Simulation summary

CrNi3S4 (space group P-43m, No. 215) was studied in OFR2, where its density of states within about 0.4 eV of the Fermi level equals 0.740 states/eV per atom, its spin polarisation near the Fermi level equals -17.21 % and its largest spin moment on one atom equals 0.297 μB.